Formula	Space group	System	Method	Remark	Result
gaseous CrCp(NH2)	-	name: amido(cyclopentadienyl)chromium	r2SCAN-D4//ωB97X-D3(BJ)	not checked against measurements	vertical IE 6.62 eV; adiabatic ionization potential 6.37 eV; EA_ad 0.32 eV; VDE (anion) 1.13 eV
monoclinic HfO2	P21/c	Si on Hf's site next to W on Hf's site, charge +2, atom: O with 1 W at 1.87 Å and 2 Hf at 2.30 to 2.35 Å, 1.9 Å from the defect	PBEsol ΔSCF on r2SCAN geometries	such values missed their lab check	O 1s core-level shift relative to the same site in the perfect crystal 0.39 eV; O 1s binding energy minus its site-averaged value in the defect-free lattice 0.63 eV
amorphous In-Zn-O with In:Zn = 1:1	-	In atom (bonded to 6 O at 2.16 to 2.21 Å), quenched structure 6, no defects	LAK on r2SCAN geometries	such values missed their lab check, which had only other elements; a learned potential made the glass	quadrupole coupling constant C_Q of ¹¹⁵In 172 MHz
amorphous In-Ga-O with In:Ga = 1:1	-	O atom (bonded to 2 In and 1 Ga; 3.10 Å from the defect) at an O vacancy (charge 0; the missing O was bonded to 3 In and 1 Ga; nearest metals Ga at 1.5 Å, In at 2.0 Å, In at 2.4 Å, In at 2.5 Å and Ga at 3.5 Å)	DFT (r2SCAN)	such values missed their lab check; a learned potential made the glass	nuclear quadrupole coupling constant C_Q of ¹⁷O 4.57 MHz; EFG asymmetry parameter η 0.28
α-cristobalite SiO2(101) with 4.9 single silanols per nm²	-	etch step (*O)SiF(CH3)2 + HF(g) → *OH + SiF2(CH3)2(g) (HF breaking the last Si-O back bond), 1.63 nm² cell	HSE06-D3(BJ)//r2SCAN+rVV10 with a ωB97M-V cluster correction	r2SCAN+rVV10 missed its lab check on barriers	E(TS) − E(adsorbed reactants) 1.30 eV; ΔETS vs. isolated reactants 0.66 eV; transition-state energy relative to the adsorbed products 1.13 eV
gaseous As(OEt)2	-	name: diethoxoarsenic	binary-encounter-Bethe (BEB) theory on G0W0 levels//ωB97X-D3(BJ)	not checked against measurements	total ionization cross section at an incident electron energy of 8 eV 0.0190 Å²; total ionization cross section at an incident electron energy of 10 eV 0.286 Å²; total ionization cross section at an incident electron energy of 12 eV 0.850 Å²; total ionization cross section at an incident electron energy of 15 eV 2.61 Å²; total ionization cross section at an incident electron energy of 20 eV 6.66 Å²; total ionization cross section at an incident electron energy of 30 eV 12.8 Å²
gaseous [GaBr3]2	-	name: gallium tribromide dimer	binary-encounter-Bethe (BEB) theory on G0W0 levels//ωB97X-D3(BJ)	not checked against measurements	total ionization cross section at an incident electron energy of 100 eV 27.7 Å²; total ionization cross section at an incident electron energy of 200 eV 21.4 Å²; total ionization cross section at an incident electron energy of 500 eV 12.6 Å²; total ionization cross section at an incident electron energy of 1000 eV 7.71 Å²
the reaction Si2H6* → 2 SiH3* on Ni/Si-terminated NiSi(111) precovered with 8.6 CO per nm²	-	1.16 nm² cell	RPBE//rev-vdW-DF2	not checked against measurements; the surface itself rearranges; the layer rearranges into a higher form than its reference, and a lower one may exist	reaction energy at infinite separation of the adsorbed species 0.03 eV
CaMgSi2O6 (amorphous)	-	one triplet O2 molecule, lowest-energy site in one cell, centered 2.03 Å from the nearest atom of the pristine glass, shortest O–O contact 2.62 Å	rev-vdW-DF2 on r2SCAN+rVV10 geometries	not checked against measurements; a learned potential made the glass; bonds of the glass change; the search can miss sites where the gas takes an electron or reacts	insertion energy (from the gas phase, negative when bound) 0.57 eV
gaseous AlC5H12N in the saturated vapor over solid Al2(C5H10N)2H4 (C5H10N has SMILES C1CC[N-]CC1)	-	molecular crystal, sp. gr. P21/c, Z(primitive) = 2	r2SCAN+rVV10//rev-vdW-DF2	the same calculation in rev-vdW-DF2 missed its lab check on differences between like compounds; melting and decomposition are ignored	mol. frac. at temp. where VP is 1 Torr 1.6e-10
gaseous InMe2(hfac)	-	name: (hexafluoroacetylacetonato)dimethylindium	G0W0@ωB97X-D3(BJ)//ωB97X-D3(BJ)	not checked against measurements	IE of occupied level 2, numbered from the top with degenerate levels merged 10.4 eV; IE of occupied level 3, numbered from the top with degenerate levels merged 11.0 eV; IE of occupied level 4, numbered from the top with degenerate levels merged 11.3 eV; IE of occupied level 5, numbered from the top with degenerate levels merged 12.9 eV; IE of occupied level 6, numbered from the top with degenerate levels merged 14.1 eV; IE of occupied level 7, numbered from the top with degenerate levels merged 14.2 eV
Si on C's site near the interface of SiO2 on 4H-SiC(1-100)	-	1.9 Å into the 4H-SiC from interface 1, at a site bonded to 4 Si, Fermi level at the VBM of 4H-SiC, against Si and graphite	DFT (r2SCAN)	one site in one model; not checked against measurements	defect formation energy in charge state +1 4.11 eV; defect formation energy in charge state 0 4.11 eV
rhombohedral lanthanum aluminium oxide	-	defect pair of Mg on the Al site and Hf on the Al site, charge state 0	DFT (r2SCAN)	-	QTAIM charge of a single O atom 0.4 Å away from the defect centre -1.39 e; mean Bader charge on 4 O atoms at 2.6 Å from the defect centre -1.48 e; mean Bader charge on 2 O atoms at 2.9 Å from the defect centre -1.51 e; mean Bader charge on 2 O atoms at 3.0 Å from the defect centre -1.46 e; Bader charge on a single O atom at 3.9 Å from the defect centre, the lower of 2 distinct values there -1.51 e; Bader charge of one O atom 3.9 Å from the defect center (higher value of the 2 types at that distance) -1.45 e
Hf0.5Zr0.5O2 (polar orthorhombic, No. 29) doped with Al and W on 6.25% and 3.12% of the cation sites respectively	-	fully relaxed, one Zr15Hf14Al2WO64 SQS, uniform shift-across (SA) switching path through Pbcm, O passing through the cation planes	HSE06 on r2SCAN+rVV10 geometries	not checked against measurements	ΔEsw (switching barrier) 183.3 meV per formula unit
otherwise H-covered Ge(110)	-	band of the antisymmetric Ge-H stretch of GeH3 bonded to Ge (2 modes per cell) at the reacting site before the step GeH3* → GeH* + H2(g) (at two bonded surface atoms (Ge-GeH3 and Ge-H)), 1.4 nm² cell	rev-vdW-DF2	not checked against measurements	infrared band strength per cell for out-of-plane polarisation 0.8 km/mol
amorphous indium gallium zinc oxide with an atomic ratio of In:Ga:Zn = 3:2:1	-	In atom (bonded to 5 O and 2 H; to 6 O without the defect; 1.96 Å from the defect) at an O vacancy holding two H (charge 0; as two H on metals; the missing O was bonded to 2 In and 1 Ga; nearest metals Ga at 2.0 Å, In at 2.0 Å, In at 2.2 Å, Ga at 3.2 Å and Ga at 3.4 Å)	DFT (r2SCAN)	such values missed their lab check, which had only other elements; a learned potential made the glass	quadrupole coupling constant C_Q of ¹¹⁵In -155 MHz; EFG asymmetry parameter η 0.17
gas-phase protolysis TaH3Cp2 + HBr → TaH3CpBr + CpH	-	-	ωB97M-V on a saddle from the learned potential OrbMol-v2	not checked against measurements; DFT didn't confirm this saddle	saddle-point electronic energy relative to the reactant asymptote on the singlet PES (step 1 of 2) 115.6 kJ/mol; saddle-point electronic energy relative to the reactant asymptote on the singlet PES (step 2 of 2) 140.6 kJ/mol
bixbyite diindium trioxide	-	defect pair of Mg on the In site and Mg on the In site, defect charge -1, S = 1/2, In positions (6 × O, d_avg = 2.18 Å) and (6 × O, d_avg = 2.19 Å), ~C1 point symmetry	DD-PBE0 on HSE06 geometries	this charge is never the stable one	N↑ − N↓ summed over all In atoms -0.01 electrons; N↑ − N↓ summed over all Mg atoms -0.01 electrons; N↑ − N↓ summed over all O atoms 1.02 electrons
the gas-phase insertion GeH4 + SiF2 → GeH3SiHF2	-	-	r2SCAN-D4//ωB97X-D3(BJ)	-	heat of reaction ΔH at 298 K -152.4 kJ/mol
reaction MoCp2Cl2* → MoCp2Cl* + Cl* on Mo(110) precovered with 14.3 Zn per nm²	-	A = 1.75 nm²	RPBE//rev-vdW-DF2	-	forward barrier Ea,fwd, referenced to the adsorbed reactant 0.06 eV; TS energy vs. gas-phase reactant 0.04 eV
thermal ALD of MoSi2 on Mo/Si-terminated tetragonal MoSi2(110) from MoF5, then SiHCl3, then H2	-	doses: 10 Pa for 2 s then 100 Pa for 10 s then 100 Pa for 10 s, with 5 s purges	a mean-field microkinetic model on r2SCAN+rVV10//rev-vdW-DF2 (worse than guessing on published processes)	this model missed its lab check; growth from the precursor alone may be false; some by-products' volatility is assumed; self-limited growth; the outcome rests on a by-product's vapour pressure, which is very unsure	net areal density of Mo atoms added per cycle at 200 °C 4.6 atoms/nm²; net areal density of Si atoms added per cycle at 200 °C 9.1 atoms/nm²
layered hexagonal ZnO co-doped with 4.17 cat% Na and 4.17 cat% Ga, held flat	-	cell and ions relaxed to zero stress, single Zn44Na2Ga2O48 SQS cell	DFT-PBEsol	not checked against measurements	energy referenced to the wurtzite polymorph 109.2 meV per formula unit
amorphous indium gallium zinc oxide with an atomic ratio of In:Ga:Zn = 3:1:1	-	In atom (bonded to 5 O; 3.70 Å from the defect) at interstitial H (charge -1; as H on metal; nearest metals Zn at 1.6 Å, In at 1.9 Å, In at 2.3 Å, Zn at 3.0 Å and Zn at 3.5 Å)	DFT (r2SCAN)	such values missed their lab check, which had only other elements; a learned potential made the glass; usually not the lowest form at this charge	quadrupole coupling constant C_Q of ¹¹⁵In 292 MHz; EFG asymmetry parameter η 0.66
dimerized 2×1 (100) surface of Si0.5Ge0.5 with one hydrogen atom chemisorbed on each dimer atom	-	band of the Hf-Si stretch of Si bonded to three Ge and Hf (mixed with the motion of the slab's own bonds; one mode per cell) at the reacting site after the step Si-H* + HfCl4 → Si-HfCl3* + HCl, simulation cell of 1.2 nm²	r2SCAN+rVV10	one random arrangement of the alloy; the product may have lower forms	average length of the stretching bonds 2.638 Å; longitudinal Cartesian force constant between the bonded atoms 7.6 eV/Å²
amorphous SiOCN with 11% H (modelled as Si40O40N18C10H14)	-	reaction Si-N + H2S → Si-SH + H-N of one molecule with one Si-N bond, at one 1.81 Å bond picked as typical, with the attacked Si bonded to 2 O and 2 N, and the leaving N to 3 Si at angles of 106° and 127° to the bond	PBE0-D3(BJ) on r2SCAN+rVV10 geometries	the glass is a bond-switching model	calculated band gap at Γ of the host cell before the molecule is added 6.67 eV; calculated cell bandgap at the Γ point with the molecule adjacent, prior to reaction 6.41 eV; calculated zone-center band gap of the transition-state supercell 5.37 eV; calculated HOMO–LUMO gap of the product cell at Γ 6.44 eV
C2H4 on the (211) surface of iridium precovered with 4.4 CO species per nm²	-	A = 1.82 nm²	RPBE//rev-vdW-DF2	the same calculation in rev-vdW-DF2 missed its lab check on clean surfaces	surface binding energy of the adsorbate, Eb (negative if bound) -0.90 eV
amorphous In-Ga oxide (In:Ga = 3:1)	-	O atom (bonded to 3 In and 1 Ga; 3.54 Å from the defect) at interstitial H (charge -1; as a hydroxyl; nearest metals In at 2.5 Å, In at 2.5 Å, In at 2.8 Å, In at 3.0 Å and In at 3.3 Å)	LAK on r2SCAN geometries	such values missed their lab check; a learned potential made the glass; it may ionize in a larger cell; metals trap two of the electrons, and in HSE06 such forms are almost never as stable as charge +1; includes a lasting rearrangement of the glass	nuclear quadrupole coupling constant C_Q of ¹⁷O 2.06 MHz
F-43m ZnTe with [Cu_Zn] = 1.1×10²¹ cm⁻³ (6.25% of Zn sites)	-	neutral dopant repeated periodically, cell clamped at the dopant-free r2SCAN+rVV10 lattice, SO coupling ignored	HSE06 on r2SCAN geometries	not checked against measurements	cell volume times rms matrix element of the dopant potential between valence states separated by 0.73 Å⁻¹ and lying 0.23 eV from the band edge 110 eV Å³
unfunctionalized NiAl(110)	-	ordered monolayer of the phosphonic acid C6H7O3P (R-PO(OH)2 → RPO3H* + ½ H2, R = phenyl), grafting density 4.33 molecules/nm², 2 per simulation cell	rev-vdW-DF2	this kind of calculation missed its lab check; such tilts were far too large	average tail tilt angle from the surface normal 32 °
model 3 of the (Si2O)≡Si• dangling bond near the Si(001)/SiO2 interface	-	0.7 Å into the Si from interface 2, total charge 0, reaction: Si• + H2 → Si-H + H	HISS	one path at one site in one model; the same calculation in HSE06 missed its lab check	reaction energy for infinitely separated reactants and products 1.13 eV
H-free amorphous silicon oxycarbide with 9 at.% C (Si42C10O64 model)	-	reaction Si-C + H2S → Si-SH + H-C of one molecule with one Si-C bond, at one 2.05 Å bond picked for a low transition state, with the attacked Si bonded to 2 O and 2 C, and the leaving C to 4 Si at angles of 100°, 101° and 113° to the bond, at the transition state	r2SCAN+rVV10	the glass is a bond-switching model	net atomic charge on the attacked Si (Bader) 2.89 e; q_Bader(leaving C) -2.59 e; Bader charge of the molecule-derived S -0.26 e; Bader charge q(H) of the transferred atom 0.14 e
(110) face of In0.5Ga0.5As with no preadsorbed species	-	etch step (*As)(*Br)GaBr2 → the surface without it + GaBr3(g) (GaBr3 leaving; once the site has reacted with 3 Br2), in-plane cell area of 1.46 nm²	RPBE//r2SCAN+rVV10	not checked against measurements; no saddle was found; the alloy is an ordered stand-in	activation energy barrier -0.24 eV; effective activation energy Ea,eff (largest rise from any state to any subsequent state, desorption included) 0.00 eV